Q: What does PBEsol give for tetragonal molybdenum disilicide?
A: The net magnetic moment μ is 0.00 μB/atom.